DFT results

r²SCAN+rVV10 gives an unsupported (111) nanosheet comprising 10 cationic layers of orthorhombic Pca21-HfO$_2$ (c-axis polarization, 45 Å² cell, 4 H$_2$O added to each surface, 1 H⁺ relocated from the positively poled to the negatively poled surface) (remark: not checked against measurements) a cation interlayer distance d_1,2, counted from the positive polar face of 2.943 angstrom, a cation interlayer distance d_2,3, counted from the positive polar face of 2.939 angstrom, a cation interlayer distance d_3,4, counted from the positive polar face of 2.939 angstrom, a cation interlayer distance d_4,5, counted from the positive polar face of 2.939 angstrom, a cation interlayer distance d_5,6, counted from the positive polar face of 2.939 angstrom and a cation interlayer distance d_6,7, counted from the positive polar face of 2.939 angstrom.